DFT results

Within LC-ωPBE, Zn2Cd2SSe2Te (space group Amm2, #38) (remark: doubtful: it includes the strain energy of another functional's geometry) is found to have an E_mix (ref. Cd4SSe2Te and Zn4SSe2Te, both Amm2) of 17.04 meV/atom.